Computed values

one Sb adatom at the A step of Au(111), the step with a square microfacet by transition-state theory on r2SCAN+rVV10 (remark: this method missed its lab check on barriers) → per-path rate constant for hopping along the foot of the step at 25 °C 210 s⁻¹, per-path rate constant for hopping along the foot of the step at 100 °C 23000 s⁻¹, per-path rate constant for hopping along the foot of the step at 250 °C 4.9e+06 s⁻¹, per-path rate constant for hopping along the foot of the step at 400 °C 9.5e+07 s⁻¹